DFT results

At the DFT (r2SCAN) level, Ti7Ge (C2/m) (remark: the magnetic order is undecided) shows a net spin moment of 0.00 μB per atom.

At the DFT (r2SCAN) level, trigonal YRh₃In₂ intermetallic (P3̄m1, No. 164) shows a net spin moment of 0.00 μB per atom.

According to DFT (r2SCAN), orthorhombic manganese cobalt germanide Mn₆CoGe (Amm2, No. 38) has a net spin moment of 1.06 μB per atom.

According to DFT (r2SCAN), ZnScN (Pbcm) has a net spin moment of 0.00 μB per atom.